Calculated properties

ScZrRu2 [Fm-3m]
functional: SevenNet-l3i5 (machine-learned potential)
atomic volume: 17.1 A^3/atom

Ta2HfW3 [Cmmm, no. 65], in the Ta2NbW3 lattice
functional: PBEsol
resistivity ρ at 300 K: 12.9 uOhm cm